Task: estimate the r2SCAN+rVV10 result for Si adatom on free-standing monolayer 2H-MoSe<sub>2</sub> (remark: the same atoms are lower as another defect; not checked against measurements).
Answer: binding energy of the free neutral atom to the sheet (positive if bound) 1.35 eV

Task: estimate the HSE06 result for an adatom of Li on free-standing monolayer 2H-WSe2 (remark: depends on the cell's size; not checked against measurements).
Answer: binding energy of the free neutral atom to the sheet (positive if bound) 1.05 eV

Q: What does rev-vdW-DF2 give for Mo adatom on free-standing monolayer 2H-MoS<sub>2</sub> (remark: the same atoms are lower as another defect; not checked against measurements)?
A: The binding energy of the free neutral atom to the sheet (positive if bound) is 1.73 eV.

Task: estimate the rev-vdW-DF2 result for an adatom of O on free-standing monolayer WS2 (2H) under 4% biaxial tension (remark: not checked against measurements).
Answer: binding energy of the free neutral atom to the sheet (positive if bound) 3.61 eV